Simulation summary

Calculations on the (110) surface of Ni3Ga4 (C2/m) (10.9 Å film) with PBE yield a DOS within ~0.2 eV of EF of 0.514 states/eV per atom.